crystal & space group & system & method & result & observed \\
\hline
AlAgTi$_2$ & I4/mmm, no. 139 & - & DFT-PBEsol & crystal density 5.974 g/cm3; nearest-neighbor distance averaged over all atoms 2.781 Å; a-axis length 3.934 Å; c 8.284 Å; ⟨d⟩ from the Ag site to its 12 NNs 2.831 Å & - \\
rocksalt NaCl & - & -0.75% biaxial strain in the (001) plane & DFT-PBEsol & crystal density 2.251 g/cm3; nearest-neighbor distance averaged over all atoms 2.773 Å; smallest first-neighbour distance of chlorine 2.773 Å; longest Cl bond length in the first coordination shell 2.803 Å; out-of-plane strain normal to (001) 0.310 % & unstrained NaCl (Fm-3m): density = 2.16 g/cm³ (300 K) \\
InTi$_3$Ge & Pm$\bar{3}$m, no. 221 & - & DFT-PBEsol & crystal density 5.422 g/cm3; nearest-neighbor distance averaged over all atoms 2.525 Å; a-axis length 4.663 Å; ⟨d⟩ from the Ge site to its 6 NNs 2.331 Å & - \\
SiC & Imm2, no. 44 & - & DFT-r2SCAN & crystal density 2.950 g/cm3; nearest-neighbor distance averaged over all atoms 1.753 Å; a-axis length 3.068 Å; unit-cell edge length b 5.636 Å; c 5.221 Å; ⟨d⟩ from the C site to its 4 NNs 1.835 Å & SiC (4-layer polytype, P63mc): density = 3.21 g/cm³ (ceramic, sintered, mixed 4H/6H, powder with 0.6 wt% O) \\
AgLa & Pm$\bar{3}$m, no. 221 & - & DFT-PBEsol & crystal density 7.748 g/cm3; nearest-neighbor distance averaged over all atoms 3.251 Å; a-axis length 3.754 Å; ⟨d⟩ from the La site to its 8 NNs 3.251 Å & a = 3.78 Å (CsCl type, 298 K) \\
B2 CdCa & Pm$\bar{3}$m, no. 221 & - & DFT-PBEsol & crystal density 4.728 g/cm3; nearest-neighbor distance averaged over all atoms 3.264 Å; a-axis length 3.769 Å; ⟨d⟩ from the Ca site to its 8 NNs 3.264 Å & a = 3.83 Å (bcc) \\
VWHfC$_2$ & R3m, no. 160 & - & DFT-PBEsol & crystal density 12.31 g/cm3; nearest-neighbor distance averaged over all atoms 2.118 Å; a-axis length 3.078 Å; c 21.56 Å; ⟨d⟩ from the W site to its 3 NNs 2.078 Å & - \\
AuCuPd$_2$ & P3m1, no. 156 & - & DFT-PBEsol & crystal density 13.54 g/cm3; nearest-neighbor distance averaged over all atoms 2.653 Å; a-axis length 2.757 Å; c 8.819 Å; ⟨d⟩ from the Au site to its 12 NNs 2.757 Å & - \\
BN & F$\bar{4}$3m, no. 216 & +2.4% uniaxial strain along [001] & DFT-PBEsol & crystal density 3.458 g/cm3; nearest-neighbor distance averaged over all atoms 1.570 Å; smallest first-neighbour distance of boron 1.570 Å; longest B bond length in the first coordination shell 1.570 Å; average transverse strain -0.412 % & unstrained BN (cubic, F-43m): density = 3.48 g/cm³ (theoretical full density) \\
VWC & I$\bar{4}$m2, no. 119 & - & DFT-PBEsol & crystal density 11.75 g/cm3; nearest-neighbor distance averaged over all atoms 2.003 Å; a-axis length 4.165 Å; c 8.039 Å; ⟨d⟩ from the V site to its 3 NNs 2.057 Å & - \\
Li$_3$NaTe$_2$ & Pn$\bar{3}$m, no. 224 & - & DFT-PBEsol & crystal density 3.292 g/cm3; nearest-neighbor distance averaged over all atoms 2.904 Å; a-axis length 6.707 Å; average distance between Li and its 4 nearest neighbours 2.904 Å; average distance between Na and its 4 nearest neighbours 2.904 Å & - \\
BaCdF4 & P4/mmm & - & DFT-PBEsol & crystal density 5.648 g/cm3; nearest-neighbor distance averaged over all atoms 2.436 Å; average distance between Cd and its 8 nearest neighbours 2.405 Å; average distance between Ba and its 8 nearest neighbours 2.595 Å & - \\